Simulation summary

Hf2ZrAgN in P4/mmm by PBEsol => elastic constant C33 326.8 GPa, elastic constant C44 72.15 GPa, Drude plasma energy (mean over directions) 4.097 eV, Drude plasma energy (in the basal plane) 3.990 eV, Drude plasma energy (along c) 4.304 eV, resistivity times mean free path, ρλ (mean over directions) 14.33 10⁻¹⁶ Ω m²
strontium fluorotitanate in R3̄m by PBEsol => elastic constant C33 124.7 GPa, elastic constant C44 18.10 GPa, Poisson's ratio (Hill average) 0.369, longitudinal speed of sound in a polycrystal 4.684 km/s, transverse speed of sound in a polycrystal 2.136 km/s, elastic Debye temperature 306.1 K
Ti2Pt2NiCuZn2 in P-4m2 by PBEsol => elastic constant C33 188.2 GPa, elastic constant C44 90.54 GPa, Poisson's ratio (Hill average) 0.421, longitudinal speed of sound in a polycrystal 4.496 km/s, transverse speed of sound in a polycrystal 1.664 km/s, elastic Debye temperature 235.0 K
Mo₃STe₅ in P3m1 by rVV10 => elastic constant C33 43.62 GPa, elastic constant C44 7.59 GPa, Poisson's ratio (Hill average) 0.280
Rb₆OPo₂ in P3̄m1 by PBEsol => elastic constant C33 23.44 GPa, elastic constant C44 7.50 GPa, Poisson's ratio (Hill average) 0.252, longitudinal speed of sound in a polycrystal 2.366 km/s, transverse speed of sound in a polycrystal 1.363 km/s, elastic Debye temperature 134.2 K
EuB2 in I4/mmm by r2SCAN (remark: not the ground state) => elastic constant C33 168.9 GPa, elastic constant C44 -497.4 GPa, largest spin moment on one atom 6.444 μB
ordered Nb₀.₅Ta₀.₅C in P4mm by PBEsol => elastic constant C33 753.1 GPa, elastic constant C44 176.4 GPa, Poisson's ratio (Hill average) 0.225, longitudinal speed of sound in a polycrystal 7.477 km/s, transverse speed of sound in a polycrystal 4.452 km/s, elastic Debye temperature 660.2 K
AuCuGa2O4 in P-6m2 by PBEsol => elastic constant C33 476.6 GPa, elastic constant C44 29.88 GPa, Poisson's ratio (Hill average) 0.342, longitudinal speed of sound in a polycrystal 5.473 km/s, transverse speed of sound in a polycrystal 2.682 km/s, elastic Debye temperature 398.1 K
CaB2SiO6 in R-3 by PBEsol => elastic constant C33 168.7 GPa, elastic constant C44 51.83 GPa, Poisson's ratio (Hill average) 0.272, longitudinal speed of sound in a polycrystal 8.821 km/s, transverse speed of sound in a polycrystal 4.935 km/s, elastic Debye temperature 774.2 K
RuPd₂NiGe₂ in P4̄m2 by PBEsol => elastic constant C33 302.8 GPa, elastic constant C44 36.98 GPa, Drude plasma energy (mean over directions) 3.773 eV, Drude plasma energy (in the basal plane) 4.091 eV, Drude plasma energy (along c) 3.037 eV, resistivity times mean free path, ρλ (mean over directions) 11.46 10⁻¹⁶ Ω m²
Cs₃K₂AgSb₂ in R3̄m by LDA => elastic constant C33 44.13 GPa, elastic constant C44 6.13 GPa, Poisson's ratio (Hill average) 0.280, longitudinal speed of sound in a polycrystal 2.645 km/s, transverse speed of sound in a polycrystal 1.463 km/s, elastic Debye temperature 144.2 K
MnAlSn in I4mm by BEEF-vdW => elastic constant C33 174.1 GPa, elastic constant C44 108.3 GPa, Poisson's ratio (Hill average) 0.222, longitudinal speed of sound in a polycrystal 5.717 km/s, transverse speed of sound in a polycrystal 3.418 km/s, elastic Debye temperature 449.9 K
SrIn2SnO6 in R3 by PBEsol => elastic constant C33 187.3 GPa, elastic constant C44 50.96 GPa, Poisson's ratio (Hill average) 0.331, longitudinal speed of sound in a polycrystal 5.700 km/s, transverse speed of sound in a polycrystal 2.866 km/s, elastic Debye temperature 401.2 K
MgRu2ZnGa2 in P-3m1 by PBEsol => elastic constant C33 264.2 GPa, elastic constant C44 29.90 GPa, Drude plasma energy (mean over directions) 4.509 eV, Drude plasma energy (in the basal plane) 5.165 eV, Drude plasma energy (along c) 2.763 eV, resistivity times mean free path, ρλ (mean over directions) 13.40 10⁻¹⁶ Ω m²
CsNaIn₂Si₂ in P4mm by PBEsol => elastic constant C33 19.87 GPa, elastic constant C44 5.16 GPa, Poisson's ratio (Hill average) 0.313, longitudinal speed of sound in a polycrystal 2.795 km/s, transverse speed of sound in a polycrystal 1.459 km/s, elastic Debye temperature 157.1 K
Ti3Ta3Al2C4 in P-3m1 by PBEsol => elastic constant C33 343.8 GPa, elastic constant C44 152.8 GPa, Poisson's ratio (Hill average) 0.199, longitudinal speed of sound in a polycrystal 6.809 km/s, transverse speed of sound in a polycrystal 4.173 km/s, elastic Debye temperature 587.0 K